## LaNbO$_6$Ra$_2$ in C2/m, no. 12, non-spin-polarized
HSE06 hybrid DFT results
volume per atom: 16.6 Å3/atom

## BaLaSbO5 in P21
r2SCAN meta-GGA results
calculated minimum direct energy gap: 4.18 eV

## CoFe$_3$In$_3$O$_{12}$Sn in P6$_3$mc, no. 186
HSE06 hybrid DFT results
remark: the magnetic order is undecided
net magnetization: 0.00 Bohr magnetons per atom

## La2Mg3Ge3 in P2/m
r2SCAN meta-GGA results
calculated band gap E$_g$: 0.00 eV

## Au$_2$O$_3$Ru in P-31m, no. 162
r2SCAN meta-GGA results
ρ$_{calc}$: 10.83 g/cc
cohesive energy: 4.10 eV/atom
electronic density of states at the Fermi level N(E$_F$): 0.227 per eV per atom

## Ag$_2$O$_6$SbTa in R-3, no. 148
HSE06 hybrid DFT results
calculated band gap E$_g$: 3.62 eV

## Pa2HfO7 in R-3m, (01-12) surface
r2SCAN meta-GGA results
VBM depth below vacuum: 7.16 eV

## YCoTiI7 in P-1
r²SCAN+U+rVV10 results
remark: the magnetic order is undecided
largest local moment: 2.19 μ_B
volume magnetization μ$_{0M}$: 0.03 T
energetic preference for ferromagnetism over the lowest-lying alternative ordering: -50 meV per magnetic atom

## BiLiS$_2$ in Pnma, no. 62
r²SCAN+rVV10 results
volume per atom: 21.7 Å3/atom

## YHfNi2Si2 in P-6m2
r2SCAN meta-GGA results
volume per atom: 16.3 Å3/atom

## AuSb$_5$Ti$_3$ in P-42$_1$m, no. 113
r²SCAN+rVV10 results
ρ$_{calc}$: 8.12 g/cc
energy relative to the most stable decomposition products: 69 meV/atom
cohesive energy: 4.00 eV/atom
electronic density of states at the Fermi level N(E$_F$): 0.35 per eV per atom

## AuSeTl in Cmcm, no. 63
r2SCAN meta-GGA results
volume per atom: 29.6 Å3/atom

## Ag2HfO3 in R3
r2SCAN meta-GGA results
volume per atom: 14.5 Å3/atom

## NdTiTe3 in Pnma
r²SCAN+rVV10 results
remark: 4f moments left out; the magnetic order is undecided
net magnetization: 0.20 Bohr magnetons per atom

## MgMn$_2$P$_4$Rh$_2$ in Cmcm, no. 63
r²SCAN+rVV10 results
ρ$_{calc}$: 5.67 g/cc
energy relative to the most stable decomposition products: 125 meV/atom
cohesive energy: 4.46 eV/atom
electronic density of states at the Fermi level N(E$_F$): 0.23 per eV per atom

## KMo$_3$O$_8$Y in R-3m, no. 166
r²SCAN+rVV10 results
volume per atom: 13.2 Å3/atom

## Rh$_2$SbTe$_6$ in Pbca, no. 61
r²SCAN+rVV10 results
ρ$_{calc}$: 7.83 g/cc
energy relative to the most stable decomposition products: 117 meV/atom
cohesive energy: 3.52 eV/atom
electronic density of states at the Fermi level N(E$_F$): 0.53 per eV per atom

## SrCaSn in Pnma
HSE06 hybrid DFT results
calculated minimum direct energy gap: 0.67 eV

## marcasite-type cobalt ditelluride
r²SCAN+rVV10 results
largest local moment: 1.15 μ_B
volume magnetization μ$_{0M}$: 0.18 T
unsigned degree of spin polarisation at E$_F$: 100 %
energetic preference for ferromagnetism over the lowest-lying alternative ordering: 86.6 meV per magnetic atom

## Mn$_8$ScTi$_3$ in R3m, no. 160, start: r²SCAN
G₀W₀@r²SCAN results
Z(E$_F$) from r2SCAN-based G0W0: 0.64
quasiparticle band narrowing at the Fermi energy (G₀W₀ on top of r²SCAN): 4 %
width of the occupied bands in r²SCAN-based single-shot GW: 7.88 eV

## B$_3$W$_3$Zr$_2$ in P-3m1, no. 164
r2SCAN meta-GGA results
volume per atom: 13.8 Å3/atom

## O$_7$Ru$_2$W in P-1, no. 2
r²SCAN+rVV10 results
largest local moment: 0.99 μ_B
volume magnetization μ$_{0M}$: 0.21 T
unsigned degree of spin polarisation at E$_F$: 93 %

## FeGeTe$_3$ in Pmn2$_1$, no. 31
r²SCAN+rVV10 results
calculated band gap E$_g$: 0.27 eV

## AgAu$_2$Ga in Pmmn, no. 59
r2SCAN meta-GGA results
ρ$_{calc}$: 13.82 g/cc
energy relative to the most stable decomposition products: 74 meV/atom
cohesive energy: 3.21 eV/atom
electronic density of states at the Fermi level N(E$_F$): 0.29 per eV per atom

## Ca2Sc2O5 in P21/m
r2SCAN meta-GGA results
volume per atom: 12.2 Å3/atom

## Mn$_3$N in P-4m2, no. 115
r2SCAN meta-GGA results
ρ$_{calc}$: 4.87 g/cc
energy relative to the most stable decomposition products: 336 meV/atom
cohesive energy: 3.66 eV/atom
electronic density of states at the Fermi level N(E$_F$): 0.34 per eV per atom

## GeMnO$_6$Te in P3, no. 143
r²SCAN+U+rVV10 results
net magnetization: 0.00 Bohr magnetons per atom

## Na$_2$NbSe$_3$ in P6$_3$/mcm, no. 193
r2SCAN meta-GGA results
t$_{max}$ (frontier d bands): 0.208 eV
spread in frontier d-orbital energies ε$_d$: 0.03 eV
frontier d-band width W: 1.35 eV
dimensionality of the strong-hopping network: 2

## Ba3Ni2SeO9 in R3m
r²SCAN+U results
calculated band gap E$_g$: 1.66 eV

## Ba$_2$GaO$_3$ in P2$_1$, no. 4
r2SCAN meta-GGA results
formation energy: -2.52 eV/atom

## Ir2OsO6 in P42/mnm
r2SCAN meta-GGA results
bulk modulus: 300 GPa

## Mg2NiRh5B2 in P4/mbm
r2SCAN meta-GGA results
ρ$_{calc}$: 8.58 g/cc
energy relative to the most stable decomposition products: -32 meV/atom
cohesive energy: 5.26 eV/atom
electronic density of states at the Fermi level N(E$_F$): 0.37 per eV per atom